Computed values

ωB97M-V/SMD//B3LYP-D4 gives the third transition state in the aqueous cleavage of the Si-N bond of Si(NH2)(OH)2-NH2 (a cluster model of silicon nitride) by OH⁻ with N(CH3)4⁺ (3 further explicit waters, etchant at 1 mol/L, its parts already together, associative path; at this point: Si-N breaks and H transfer) a Si-N Wiberg bond order (bond to the leaving group) of 0.17, an intrinsic atomic orbital charge on the central Si of 1.83 e and an intrinsic atomic orbital charge on the leaving N of -0.81 e.
PBE0-D3(BJ)//ωB97X-D3(BJ) predicts that gaseous Fe(C6H6)(C4H6)⁻ (doublet, anion of: (benzene)(butadiene)iron) (remark: the ion is at best metastable) has an electronic energy of the quartet relative to the doublet of 0.16 eV.
r²SCAN predicts that P on Si's site next to Sc on Si's site in 4H-SiC in P63mc (in its lowest form at each charge) (remark: not checked against measurements) has a lowest principal value of the elastic dipole (positive if it expands the crystal) (charge 0) of 4.9 eV, a middle principal value of the elastic dipole (positive if it expands the crystal) (charge 0) of 10.5 eV and a highest principal value of the elastic dipole (positive if it expands the crystal) (charge 0) of 14.3 eV.
transition-state theory with Eckart tunneling on ωB97M-V//ωB97X-D3(BJ) gives the gas-phase exchange reaction between SiH[N(CH3)2]3 and Zn(C2H5)2 to form Si(CH2CH3)[N(CH3)2]3 + ZnH(C2H5) (remark: not checked against measurements) a log10 of the rate constant in cm³ molecule⁻¹ s⁻¹ (100 °C, high-pressure limit) of -31.4, a log10 of the rate constant in cm³ molecule⁻¹ s⁻¹ (200 °C, high-pressure limit) of -28.4, a log10 of the rate constant in cm³ molecule⁻¹ s⁻¹ (300 °C, high-pressure limit) of -26.4 and a log10 of the rate constant in cm³ molecule⁻¹ s⁻¹ (400 °C, high-pressure limit) of -25.0.
HSE06 on r2SCAN geometries gives a Zn atom (bonded to 4 O; to 5 O without the defect; 2.26 Å from the defect) at an O vacancy with one H 2.1 Å away (charge -1; as H on metal; the missing O was bonded to 2 In and 2 Zn; the metals nearest to the vacant site are Zn at 1.7 Å, In at 2.0 Å, Zn at 2.3 Å, In at 2.6 Å and Zn at 2.6 Å) in amorphous In-Zn oxide (In:Zn = 1:3) (remark: such values missed their lab check; a learned potential made the glass; it may ionize in a larger cell; metals trap two of the electrons, and in HSE06 such forms are almost never as stable as charge +1) a quadrupole coupling C_Q of ⁶⁷Zn of -13.5 MHz.
optB88-vdW//rev-vdW-DF2 predicts that the reaction TaCp2* + H* → Ta(Cp)* + CpH* on N-terminated ε-TaN(10-11) (remark: the same calculation in rev-vdW-DF2 missed its lab check; the barrier may be far too high, as the path may not begin at the reactant's lowest pose) has an activation barrier from the separately adsorbed reactants of 3.26 eV.
r2SCAN with half a core hole gives an O atom (neighbours Zn at 2.07 Å (which has 4 O), In at 2.14 Å (6 O), In at 2.18 Å (5 O), In at 2.25 Å (5 O)) in amorphous In-Zn oxide (In:Zn = 2:1) (defect-free, quenched sample 3, 1 eV broadening, energy scale calibrated to ZnO's measured peak) (remark: not checked against measurements; a learned potential made the glass) a peak cross-section of the O K-edge absorption (1st of 3 peaks) of 1.38 Mb, a peak cross-section of the O K-edge absorption (2nd of 3 peaks) of 0.70 Mb and a peak cross-section of the O K-edge absorption (3rd of 3 peaks) of 0.57 Mb.
DD-r2SCAN predicts that vanadium on the aluminum site in alpha-Al2O3 in R-3c, rhombohedral (in its lowest form at each charge) (remark: the supercell may bias an open shell's anisotropy; not checked against measurements) has a slope of the formation energy with tensile biaxial strain in the (001) plane (charge 0) of -131 meV/% and a slope of the formation energy with tensile strain under uniaxial stress along [100] (charge 0) of -46 meV/%.
r²SCAN predicts that a Zn atom (neighbours O at 1.83, 1.92 and 1.93 Å; nearest metal Zn at 2.78 Å; 2.28 Å from the defect) at an O vacancy (charge +2; the missing O was bonded to 1 In and 3 Zn; nearest metals Zn at 2.3 Å, In at 2.4 Å, Zn at 2.8 Å, Zn at 2.9 Å and Zn at 3.0 Å) in amorphous In-Zn oxide (In:Zn = 1:2) (remark: not checked against measurements; a learned potential made the glass; without the cell's charged background, about 0.2 eV higher per unit of positive charge; with the core hole its sign may differ) has an initial-state Zn 1s binding-energy shift (relative to its element's mean in the defect-free film) of 1.13 eV and an initial-state Zn 1s binding-energy shift (relative to the same atom without the defect) of 1.40 eV.
HSE06-D3(BJ)//r2SCAN+rVV10 gives the etch step (*O)3Si(CH3) + HF(g) + HF(g) → (*O)2SiF(CH3) + *OH + HF(g) (HF breaking the Si-O back bond, with a second HF as the proton's relay) on α-cristobalite SiO2(101) with 4.9 Si-CH3 per nm² (1.63 nm² cell) a computed gap of the thin slab with its surface states (before the step) of 7.36 eV, a highest occupied level of the slab (before the step, relative to vacuum) of -8.14 eV, a lowest unoccupied level of the slab (before the step, relative to vacuum) of -0.78 eV, a computed gap of the thin slab with its surface states (after the step, with any gaseous product gone) of 7.24 eV, a highest occupied level of the slab (after the step, with any gaseous product gone, relative to vacuum) of -8.02 eV and a lowest unoccupied level of the slab (after the step, with any gaseous product gone, relative to vacuum) of -0.78 eV.
HISS predicts that the N dopant at the O site of amorphous In-Ga-O with cation ratio In:Ga = 1:5 (mean over sites) (remark: a learned potential made the glass; not checked against measurements, and a related check on crystals missed; a single hole may be bound too weakly) has a transition level below conduction band (+1/0) of 1.88 eV, a transition level below conduction band (0/-1) of 1.42 eV, a transition level above valence band (+1/0) of 2.28 eV and a transition level above valence band (0/-1) of 2.74 eV.
HSE06 gives nitrogen on the oxygen site next to titanium on the hafnium site in ferroelectric orthorhombic HfO2 (charge 0, spin 1/2, on the O site with 3 Hf at a mean 2.10 Å, about C1 symmetry, nucleus: Hf with 6 O at 2.02 to 2.26 Å and 1 N at 2.26 Å, 2.26 Å from the atom with the most spin) (remark: hardly checked against measurements for such a metal; this charge is never the stable one; the electron may be partly the host's own; the isotropic part lacks core polarization) a principal ¹⁷⁷Hf hyperfine value (smallest in size) of -14.0 MHz, a principal ¹⁷⁷Hf hyperfine value (middle in size) of -14.7 MHz and a principal ¹⁷⁷Hf hyperfine value (largest in size) of -15.8 MHz.